{"compound": "GeSiO4", "space_group": "Cmmm", "system": "+3% biaxial strain in the (001) plane, other dimensions held", "method": "PBE+D3", "energy relative to the unstrained cell [meV/atom]": 21.34, "mean in-plane stress, positive in tension [GPa]": 11.68}
{"compound": "hafnium titanium nitride (HfTiN2)", "space_group": "#5", "system": "-2.4% (001) biaxial strain", "method": "PET-MAD-S 1.6 (machine-learned potential)", "energy relative to the unstrained cell [meV/atom]": 15.26, "mean in-plane stress, positive in tension [GPa]": -9.775}
{"compound": "CsKO", "space_group": "F-43m", "system": "+0.8% biaxial strain in the (111) plane", "method": "DFT (PBE)", "energy relative to the unstrained cell [meV/atom]": -0.155, "mean in-plane stress, positive in tension [GPa]": -0.109}
{"compound": "yttrium nickel boride (YNi4B)", "space_group": "#191", "system": "uniaxial [11-20] strain of +3%", "method": "PET-OMAD-S (machine-learned potential)", "energy relative to the unstrained cell [meV/atom]": 6.536, "uniaxial stress, positive in tension [GPa]": 5.545}
{"compound": "Ti4CN3", "space_group": "R-3m", "system": "-4.5% biaxial strain in the (0001) plane", "method": "PET-OMAD-S (machine-learned potential)", "energy relative to the unstrained cell [meV/atom]": 63.67, "mean in-plane stress, positive in tension [GPa]": -25.53}
{"compound": "lead oxide (PbO)", "system": "2D slab, biaxial strain ε∥ = +0.5%", "method": "MACE-MPA-0 (machine-learned potential)", "energy relative to the unstrained cell [meV/atom]": 0.325, "mean in-plane stress, positive in tension [N/m]": 0.243}
{"compound": "zincblende SZn", "space_group": "#216", "system": "+0.75% (110) biaxial strain", "method": "DFT (PBEsol)", "energy relative to the unstrained cell [meV/atom]": 0.851, "mean in-plane stress, positive in tension [GPa]": 1.092}
{"compound": "lithium carbide (LiC)", "space_group": "#71", "system": "uniaxial [001] strain of +1.5%", "method": "DFT (PBE)", "energy relative to the unstrained cell [meV/atom]": 0.373, "uniaxial stress, positive in tension [GPa]": 1.210}
{"compound": "In2BSb3", "space_group": "P-3m1", "system": "+1% biaxial strain in the (11-20) plane", "method": "DFT (PBEsol)", "remark": "doubtful", "energy relative to the unstrained cell [meV/atom]": 1.469}
{"compound": "titanium telluride (Ti2Te3)", "space_group": "#163", "system": "uniaxial [0001] strain of +1.6%", "method": "PET-OMat-S (machine-learned potential)", "energy relative to the unstrained cell [meV/atom]": 0.898, "uniaxial stress, positive in tension [GPa]": 0.726}
{"compound": "fluorite-type CoSi2", "space_group": "#225", "system": "-1% (001) biaxial strain", "method": "GFN1-xTB (tight binding)", "energy relative to the unstrained cell [meV/atom]": 1.055, "mean in-plane stress, positive in tension [GPa]": -1.364}
{"compound": "NaLiSe", "space_group": "F-43m", "system": "-1.5% biaxial strain in the (001) plane", "method": "PET-OMAD-S+D3(BJ) (machine-learned potential)", "energy relative to the unstrained cell [meV/atom]": 1.875, "mean in-plane stress, positive in tension [GPa]": -0.970}
{"compound": "GeSe", "system": "2D slab, biaxial strain ε∥ = -3%", "method": "DFT (PBEsol)", "energy relative to the unstrained cell [meV/atom]": 18.15, "mean in-plane stress, positive in tension [N/m]": -2.673}
{"compound": "hafnium titanium vanadium nitride (HfTi2V2N5)", "space_group": "#160", "system": "+1.6% (0001) biaxial strain", "method": "GFN1-xTB (tight binding)", "energy relative to the unstrained cell [meV/atom]": 6.828, "mean in-plane stress, positive in tension [GPa]": 7.231}
{"compound": "As2Ga5P2Sb", "space_group": "#8", "system": "-4.5% (001) biaxial strain", "method": "MACE-MPA-0 (machine-learned potential)", "energy relative to the unstrained cell [meV/atom]": 34.61, "mean in-plane stress, positive in tension [GPa]": -5.359}
{"compound": "cubic Cl3CsPb", "system": "+0.8% (111) biaxial strain", "method": "DFT (PBE)", "energy relative to the unstrained cell [meV/atom]": 0.350, "mean in-plane stress, positive in tension [GPa]": 0.190}